According to LAK on r2SCAN geometries, a Zn atom (neighbours O at 1.87, 1.96 and 1.98 Å; nearest metal Ga at 2.78 Å; 1.92 Å from the defect) at an O vacancy (charge +1; the missing O was bonded to 2 In and 1 Zn; nearest metals Zn at 1.9 Å, In at 2.0 Å, In at 2.0 Å, Ga at 3.3 Å and Zn at 3.6 Å) in melt-quenched amorphous InGaZnO₄ (quench rate 3 K/ps) (remark: a learned potential made the glass; this form is never the stable one in HSE06) has a s-orbital spin population in the atom's PAW sphere of 0.014 electrons, a n_p↑ − n_p↓ within the atomic PAW sphere of 0.021 electrons and a d spin density integrated over the atom's PAW sphere of 0.013 electrons.